{"compound": "BHOC(CF3)(CHC(CF3)(O))_ad → hfac_ad + BH_ad at the ruthenium (0001) surface", "system": "hfac: hexafluoroacetylacetonate", "method": "rev-vdW-DF2", "B-O distance in the transition state (breaking bond) [Å]": 2.05, "magnitude of the transition state's imaginary frequency (rigid slab) [cm-1]": 56, "net Bader charge on the adsorbate in the transition state [e]": -1.30, "zero-point correction to the forward barrier [eV]": -0.05}